formula & symmetry & measured & theory & T_N (linear response) [K] \\
\hline
CoRh$_{2}$Se$_{4}$ & Fd-3m, #227 & - & r2SCAN linear response, Monte Carlo & 288 \\
α-NiS & - & Néel temperature 263 K (hexagonal) & r2SCAN linear response, Monte Carlo & 672 \\